First-principles data

According to rev-vdW-DF2, CaAgZnSi2 in I-4m2, No. 119 has a volume of 18.4 Å³ per atom.
According to r²SCAN, HgZn3Se2Te2 in R3m (-1% uniaxial strain along [1-100]) (remark: without LO-TO splitting) has a highest zone-center phonon of 221 cm⁻¹.
At the r²SCAN level, Ba2Sr4ZrO8 in I4/mmm, No. 139 shows a static dielectric constant of 20.2.
At the PET-OMAD-S (machine-learned potential) level, ordered In0.8Al0.2Sb in R3m, No. 160 shows a shear modulus (Hill average) of 21.60 GPa, a Young's modulus (Hill average) of 55.34 GPa, an elastic constant C11 of 72.74 GPa, an elastic constant C12 of 25.07 GPa, an elastic constant C13 of 24.73 GPa and an elastic constant C33 of 85.65 GPa.